First-principles data

r2SCAN+SOC predicts that Ba2Cu4GeSb3 in C222 has a mean density of states in a window of roughly ±0.4 eV centred on E_F of 0.338 states/eV per atom.